DFT results

When AuGaSSe [I212121] is calculated with r²SCAN, the volume is 22.7 Å3/atom.
When Mo2CoB2 [Immm] ((001) biaxial strain, ε = -0.5%) is calculated with PET-OMAD-S (machine-learned potential), the volume is 9.9 Å3/atom.